DFT results

| Crystal | Space group | Functional | Remark | Mixing enthalpy with respect to I4/mcm CoSn2 and I4/mcm CoGa2 [meV per atom] |
|---|---|---|---|---|
| Co2Ga3Sn | Fmm2, No. 42 | r2SCAN | doubtful: the cell and its end members may not have kept one structure | 65.16 |
| CoGaSn | Ima2, No. 46 | PET-OMat-S (machine-learned potential) | doubtful: the cell and its end members may not have kept one structure | 61.25 |
| Co2GaSn3 | Fmm2, No. 42 | AM05 | doubtful: it includes the strain energy of another functional's geometry | 37.39 |